r2SCAN+rVV10 run on stepped 4H-SiC(0001) surface with bilayer steps, H-terminated except at the reaction site, reaction SiH3CH3(g) → SiH2CH3* + H* (dissociative adsorption) at two neighbouring atoms of a step's edge (bare C and bare C), surface supercell of 2.62 nm² finished: zero-point correction to the adsorption energy before reaction = 0.02 eV, zero-point correction to the reaction energy (from the separated reactants to the product) = 0.20 eV
r2SCAN+rVV10 run on clean (-111) facet of m-HfO2, ligand transfer O* + CH3COCl → O-CO(CH3)* + Cl*, which hands Cl to a top Hf atom (originally bonded to 6 O), cell area 1.31 nm² finished: zero-point correction to the adsorption energy before reaction = 0.04 eV, zero-point correction to the reaction energy (from the separated reactants to the product) = 0.09 eV
r2SCAN+rVV10 run on hydrogen-terminated silicon (111) with one Si-H bond per top-layer atom, etch step (*Si)2SiI2 + I2(g) → (*Si)SiI3 + *SiI (I2 breaking the Si-Si back bond; once the site has reacted with 1 HI), in-plane cell area of 1.15 nm² finished: zero-point correction to the adsorption energy before reaction = 0.01 eV
r2SCAN+rVV10 run on alpha-Al2O3 (0001) after chlorination, with 5.1 singly coordinated Cl and 5.1 bridging OH per nm², etch step *AlCl + HF(g) → *AlCl-F + H (on 1 O) (HF splitting its H-F bond), in-plane cell area of 1.37 nm² finished: zero-point correction to the adsorption energy before reaction = 0.06 eV, zero-point correction to the reaction energy (from the separated reactants to the product) = 0.12 eV